Simulation summary

When CaGa2SiN4 (Pmn21) is calculated with PBE, the formation energy is -0.8 eV per atom.
We ran r2SCAN on NaLu₂TaO₄F₄ (I4̄) and found that its crystal density is 7.75 g/cc, its formation energy ΔEcp relative to the most competing phases is 41 meV per atom and its cohesive energy is 6.41 eV per atom.
We ran r2SCAN on ScPdGa₄ (Cmcm) and found that its bulk modulus B0 is 100 GPa.
When KInSnS₄ (P2/m) is calculated with r²SCAN+rVV10, the formation energy is -0.9 eV per atom.
We ran r2SCAN on PON (phosphorus oxynitride) (I4̄m2) and found that its crystal density is 2.50 g/cc, its formation energy ΔEcp relative to the most competing phases is 24 meV per atom and its cohesive energy is 4.93 eV per atom.
We ran r²SCAN+rVV10 on MnU₂O₆ (Immm) and found that its crystal density is 9.44 g/cc, its formation energy ΔEcp relative to the most competing phases is 23 meV per atom and its cohesive energy is 6.80 eV per atom.
When VPdPt (Cmcm) is calculated with r2SCAN, the computed energy band gap is 0.0 eV.
When LiMn₂O₄ (lithium manganese oxide) (P2/m) is calculated with r²SCAN+U, the net spin moment is 0.0 Bohr magnetons per atom.